Calculations on tetragonal BiKO6Zr2 [#123] with HSE06@PBE yield a computed band gap of 3.50 eV.
With revPBE, we obtain for hexagonal AlCo6Mo [#187] (ε_biax = +1.6% in the (11-20) plane) a density of states within about 0.2 eV of the Fermi level of 1.142 states/eV per atom, a spin polarisation near the Fermi level of -66.73 % and a largest spin moment on one atom of 1.125 μB.